First-principles data

Crystal	Space group	Functional	Remark	Result
PrMn2Si2	I4/mmm	r2SCAN	4f moments left out	net magnetic moment 0.00 μB/atom
potassium tetrafluoroindate (KInF4)	Cmc21	r2SCAN	-	shear modulus 17 GPa; Young's modulus 42 GPa
Zr5GeSb3	P63/mcm	r2SCAN	-	net magnetic moment 0.00 μB/atom
TlCuZnS2	I-4m2	r2SCAN	-	density 6.52 g/cm³; cohesive energy 3.21 eV/atom
Rb2SrSnTe4	I-42m	a fit to the RPA's screening (on r2SCAN's bands)	-	inverse range of the screening 1.13 Å⁻¹
BaSrZrSnO6	F-43m	HSE06	-	computed least direct gap 6.02 eV
PtSnS	Pmn21	PBE	-	formation energy -0.55 eV/atom
LiPt	P-6m2	PBE	-	density 12.03 g/cm³; energy above competing phases -121 meV/atom; cohesive energy 4.19 eV/atom; states at Fermi level 0.31 per eV per atom
Sc2CF2	Pmmn	HSE06	-	computed band gap 1.33 eV
LiLuCdWO6	R3	r2SCAN	-	computed least direct gap 3.22 eV; computed band gap with spin-orbit coupling 3.08 eV
Pb2ScNbO6	R3	r2SCAN+rVV10	-	net magnetic moment 0.00 μB/atom
Li5BO4	Pmmn	r2SCAN	-	net magnetic moment 0.00 μB/atom
Na3Li4Cu2Br11	P-1	r2SCAN	-	formation energy -1.33 eV/atom
copper antimony diselenide (CuSbSe2)	Cmc21	HSE06	-	computed least direct gap 1.06 eV
CsInSn2S6	P-31m	r2SCAN+rVV10	-	formation energy -0.82 eV/atom
orthorhombic CaVO3	-	r2SCAN	-	volume 10.7 Å³/atom